DFT results

| Crystal | Space group | Case | Method | Remark | Result |
|---|---|---|---|---|---|
| CoSb2O3Br2 | P-1, #2 | free-standing 2D crystal, number of layers: 1 | r²SCAN+rVV10 | not the ground state | electron affinity (EA) 3.92 eV |
| Y3Al | Pm-3m | (111) surface, 10.9 Å film | LDA (VWN) | - | calculated E_g 0.00 eV |
| Ta2LaN4 | Cmcm, #63 | Lu dopant on a La site, 1/6 substitution | HISS | - | density of states within about 0.4 eV of the Fermi energy 0.120 states/eV per atom |
| Rh2MgSi | Fm-3m, #225 | - | hybrid DFT (HSE06) | doubtful: it includes the strain energy of another functional's geometry | formation energy -0.98 eV/atom |
| BiPd6O8 | Fm-3m, #225 | neutral vacant Pd site, supercell of 30 atoms | hybrid DFT (HSE06) | - | density of states within about 0.4 eV of the Fermi energy 0.018 states/eV per atom |
| NiNa2KO2 | I4/mmm, #139 | - | r²SCAN+rVV10 | doubtful: the run may have ended in a false, metastable or unconverged electronic or spin state | density of states within about 0.4 eV of the Fermi energy 0.452 states/eV per atom; spin polarization near the Fermi level -100 %; maximum atom-resolved spin moment 0.768 Bohr magnetons |
| BaHAt | P4/nmm, #129 | neutral interstitial Ba, supercell of 24 atoms | DFT (r2SCAN) | doubtful | maximum atom-resolved spin moment 0.363 Bohr magnetons |
| baddeleyite-type titania | - | Na dopant on a Ti site, 1/8 substitution | hybrid DFT (HSE06) | doubtful: it includes the strain energy of another functional's geometry | substitution energy 10.73 eV |
| Al2LaSr2Ge4 | C2/m, #12 | - | vdW-DF-cx | - | density of states within about 0.4 eV of the Fermi energy 0.393 states/eV per atom |
| silver antimony disulfide (010) | Pnma, #62 | d_slab = 9.6 Å | PBEsol+D3(BJ) | - | electron affinity (EA) 4.11 eV |
| Al5NiSc3 | P31m, #157 | - | HISS | - | density of states within about 0.4 eV of the Fermi energy 0.237 states/eV per atom |
| Ni2La2SbP | P-6m2, #187 | Au dopant on a Ni site (next to 3 Sb), 1/8 substitution | hybrid DFT (HSE06) | doubtful: it includes the strain energy of another functional's geometry | substitution energy 0.32 eV |
| CdPb2Te3 (001) | Immm, #71 | d_slab = 6.6 Å | r²SCAN+rVV10 | - | surface energy per unit area 0.63 J/m² |
| Al2CaSe4 (100) | I422, #97 | d_slab = 11.2 Å | SCAN | doubtful: it includes the strain energy of another functional's geometry | surface energy per unit area 0.21 J/m² |
| AlNb2C MAX phase | P63/mmc, #194 | - | BLYP | - | density of states within about 0.4 eV of the Fermi energy 0.376 states/eV per atom |
| BiIn2GaS6 | P21/m | (010) surface, 3.8 Å film | DFT (r2SCAN) | - | ionization energy 6.62 eV |
| Hf2ZrV2Se10 | C2/m | - | optB86b-vdW | - | density of states within about 0.4 eV of the Fermi energy 0.507 states/eV per atom; spin polarization near the Fermi level 66.32 %; maximum atom-resolved spin moment 1.205 Bohr magnetons |
| Sn3Ge4Se2Te5 | Cm, #8 | S dopant on a Te site (site 4 of 5), 20% S doping | hybrid DFT (HSE06) | - | calculated widest band gap in the vicinity of the Fermi level 0.292 eV; calculated energy of the lowest unoccupied state relative to the highest occupied state 0.292 eV |
| InScFr2Br6 | Fm-3m, #225 | - | DFT (r2SCAN) | - | lattice parameter a 11.59 Å |
| Sn4Ag | Ccce, #68 | - | DFT (PBEsol) | - | density of states within about 0.4 eV of the Fermi energy 0.422 states/eV per atom |
| tantalum monoboride | P21/m, #11 | - | MS-PBEl | - | density of states within about 0.4 eV of the Fermi energy 0.212 states/eV per atom |
| Sn6Co4Mg | I-42m, #121 | - | DFT (r2SCAN) | - | density of states within about 0.4 eV of the Fermi energy 0.411 states/eV per atom |
| Co2MnSe6 | C2/m, #12 | free-standing 2D crystal, 2 monolayers | r²SCAN+rVV10 | - | E_vac − E_F 5.63 eV |
| Th2NBiO | I-4m2, #119 | - | DFT (r2SCAN) | - | m_e* 0.50 mₑ |
| PtFeZr2Sb2 | I-42d, #122 | neutral vacant Pt site, supercell of 24 atoms | HSE12 | - | calculated widest band gap in the vicinity of the Fermi level 1.162 eV; calculated energy of the lowest unoccupied state relative to the highest occupied state 1.162 eV |
| MnAlSi | P4/nmm | - | hybrid DFT (HSE06) | - | density of states within about 0.2 eV of the Fermi energy 0.295 states/eV per atom; spin polarization near the Fermi level 26.68 %; maximum atom-resolved spin moment 2.818 Bohr magnetons |
| Pd6FeCr | P4/mmm, #123 | - | DFT (PBEsol) | - | magnetization M 0.88 μ_B/atom |
| Fe6SiGe2 (10-10) | P-62m, #189 | d_slab = 11.2 Å | DFT (PBEsol) | - | calculated E_g 0.00 eV |
| Sn3Sc5 | P63/mcm, #193 | Ga dopant on a Sn site, 1/12 substitution | DFT (LDA) | - | density of states within about 0.4 eV of the Fermi energy 0.781 states/eV per atom |
| V2ScLaO8 | I-4m2, #119 | - | hybrid DFT (HSE06) | - | compression modulus 129 GPa |
| PdIr2Ti3 | P4/mmm, #123 | - | DFT (r2SCAN) | - | lattice parameter a 2.899 Å; unit-cell parameter c 10.77 Å |
| Al2NP (010) | Cm, #8 | d_slab = 8.7 Å | hybrid DFT (HSE06) | - | mean nearest-neighbour distance 1.973 Å; distance between the top and bottom atomic planes of the slab 7.783 Å; separation of the closest pair of atoms 1.789 Å |